Computed values

Compound & Case & Theory & Remark & Result \\
\hline
W_Al substitutional defect at the NiAl(110)/Ru(0001) coincidence-lattice interface & one solute per 0.93 nm² of interface, lattice-matched at 8:15 surface cells with a 30° twist, mismatch strain of -0.2% and -2.2% taken up by Ru & RPBE & the same calculation in r2SCAN missed its lab check; an idealized interface, with no sites tried inside the Ru; the conductor would break within itself first & Rice-Wang change in cleavage work per impurity atom (negative when embrittling), impurity left on the Ru side of the cleaved interface 2.14 eV \\
SiO2 on Si0.5Ge0.5(001) strained to Si & Si dangling bond (backed by two Si and one Ge, a centre of the Pb family) near the interface, 0.9 Å into the Si0.5Ge0.5 from interface 1, total charge 0, reaction: Si• + HCl → Si-Cl + H & r²SCAN+rVV10 & one path at one site in one model; the released atom ends up bonded, not free; not checked against measurements & IS energy referenced to the separated reactants, neutral dangling bond and gas-phase HCl 0.07 eV \\
vacancy of Mo beside O on Te's site in free-standing monolayer 2H-MoTe2 & - & dielectric-dependent range-separated hybrid r²SCAN & such values missed their lab check & (1+/0) donor level above the valence band 0.37 eV; (1+/0) donor level below the conduction band 1.53 eV; charge-state transition energy E(+1/0) on the absolute vacuum scale -5.03 eV; (0/1-) acceptor level above the valence band 0.98 eV; (0/1-) acceptor level below the conduction band 0.92 eV; charge-state transition energy E(0/-1) on the absolute vacuum scale -4.42 eV \\
reaction Ru(cymene)(tmm)* + O* → Ru(cyclo[C(CH(CH3)2)CHCHC(CH2)CHCH])(tmm)* + OH* on Ru(0001) & cymene: p-cymene, tmm: trimethylenemethane & harmonic transition-state theory on r²SCAN+rVV10//rev-vdW-DF2 & the same calculation in rev-vdW-DF2 missed its lab check on barriers; an adsorbate's ring lies on the surface, and has nearly left its metal & log10 of the reverse rate coefficient in s⁻¹ per surface site at 300 °C, for unit coverages of the reacting species -24.9 \\